| compound | system | theory | remark | shift of the electron barrier (positive if the effective work function rises) [eV] |
|---|---|---|---|---|
| Ti vacancy in a stack of monoclinic HfO2(010) between TiN(001) electrodes with 3.7 more O per nm² | outermost electrode layer at interface 1, site coordinated by 5 N + 1 O, 9.4×10¹³ cm⁻² | PBEsol | one site in one model; only its sign was checked against measurements | -0.03 |
| Ti-site Al in TiN(111)/o-phase Hf₀.₅Zr₀.₅O₂/TiN(111) | in the outermost electrode layer at interface 1, site coordinated by 3 N, 1 O and 1 Zr, areal density 6.3×10¹³ cm⁻² | PBEsol | one site in one model; includes another atom's leaving its site; the oxide holds a little charge at the Fermi level; only its sign was checked against measurements | 0.03 |
| interstitial fluorine in an amorphous HfO₂ stack between Ti₃AlC(001) electrodes | 1.7 Å from the outermost atomic plane of the electrode at interface 1, 7.2×10¹³ cm⁻² | LAK | one site in one model; only its sign was checked against measurements | -0.01 |
| Nb substituting for Al in amorphous Al₂O₃ sandwiched between Mo(110) electrodes | at interface 1, 2.4 Å from the electrode's outer plane, bonded to 4 O, 8.9×10¹³ per cm² | HSE06 | one site in one model; includes another atom's leaving its site; includes a wider rearrangement of the stack; only its sign was checked against measurements | -0.08 |
| Al on W's site in a stack of orthorhombic Hf0.5Zr0.5O2 between W(001) electrodes with 6.0 more O per nm² | outermost electrode layer at interface 1, site coordinated by 2 O + 6 W, 7.5×10¹³ cm⁻² | HSE06 | one site in one model; only its sign was checked against measurements | -0.17 |
| interstitial O in a stack of amorphous Ta2O5 between TiN(001) electrodes | 1.9 Å from the electrode's outer plane at interface 2, 8.6×10¹³ per cm² | LAK | one site in one model; the oxide holds a little charge at the Fermi level; only its sign was checked against measurements | 0.07 |
| Al site occupied by La in a stack of amorphous Al₂O₃ between two TiN(001) contacts | at interface 1, 3.0 Å from the electrode's outer plane, bonded to 4 O, 8.6×10¹³ per cm² | r2SCAN | one site in one model; includes a wider rearrangement of the stack; only its sign was checked against measurements | 0.11 |
| O_i in the Mo(110)/a-SiO₂/Mo(110) stack with 1.8 excess O per nm² | at a depth of 3.3 Å into the electrode from interface 1, 8.9×10¹³ cm⁻² | LAK | one site in one model; includes a wider rearrangement of the stack; only its sign was checked against measurements | -0.06 |
| N on O's site in a stack of amorphous ZrO2 between TiN(001) electrodes | 2.1 Å from the electrode's outer plane at interface 1, at a site bonded to 1 Ti + 3 Zr, 8.6×10¹³ per cm² | LAK | one site in one model; includes another atom's leaving its site; includes a wider rearrangement of the stack; another form of the defect shifts it differently; the oxide holds a little charge at the Fermi level; only its sign was checked against measurements | -0.17 |
| Cl substituting for O in amorphous Al₂O₃ sandwiched between Ru(0001) electrodes | 2.0 Å from the outermost electrode layer at interface 1, site with 2 Al + 1 Ru nearest neighbours, areal density 10.5×10¹³ cm⁻² | HSE06 | one site in one model; the defect moves or rebonds away from this site; run without spin; only its sign was checked against measurements | -0.51 |
| V_O defect in a stack of a-SiO₂ sandwiched between TiN(001) electrodes, with added O at an areal density of 1.7 nm⁻² | 1.9 Å from the outermost electrode layer at interface 2, site with 1 Si + 1 Ti nearest neighbours, areal density 8.6×10¹³ cm⁻² | HSE06 | one site in one model; only its sign was checked against measurements | 0.22 |
| interstitial F in an amorphous Al₂O₃ stack with W(110) electrodes on both sides and 6.2 extra O per nm² | 1.8 Å from the outermost atomic plane of the electrode at interface 1, 8.8×10¹³ cm⁻² | HSE06 | one site in one model; only its sign was checked against measurements | 0.23 |
| Al on Hf's site in a stack of amorphous HfO2 between TaN(001) electrodes | 2.4 Å from the electrode's outer plane at interface 1, at a site bonded to 1 N + 6 O, 8.0×10¹³ per cm² | r2SCAN | one site in one model; includes another atom's leaving its site; includes a wider rearrangement of the stack; only its sign was checked against measurements | -0.07 |
| La occupying one Hf site in a monoclinic HfO₂(010) stack with W(110) top and bottom electrodes and extra O at an areal density of 5.6 nm⁻² | at interface 1, 2.7 Å from the electrode's outer plane, bonded to 6 O, 9.4×10¹³ per cm² | r2SCAN | one site in one model; another form of the defect shifts it differently; only its sign was checked against measurements | 0.26 |
| interstitial-type C defect in an electrode/dielectric/electrode stack of Ru(0001) and amorphous HfO₂ | 1.0 Å from the outermost atomic plane of the electrode at interface 1, 10.5×10¹³ cm⁻² | PBEsol | one site in one model; only its sign was checked against measurements | 0.09 |
| N on O's site in a stack of monoclinic HfO2(010) between Mo(110) electrodes with 5.6 more O per nm² | 4.5 Å from the electrode's outer plane at interface 1, in the monoclinic HfO2, at a site bonded to 3 Hf, 9.4×10¹³ per cm² | HSE06 | one site in one model; only its sign was checked against measurements | 0.36 |
| interstitial O in a stack of amorphous SiO2 between W(110) electrodes with 1.8 more O per nm² | 1.2 Å from the electrode's outer plane at interface 1, 8.8×10¹³ per cm² | HSE06 | one site in one model; only its sign was checked against measurements | 0.09 |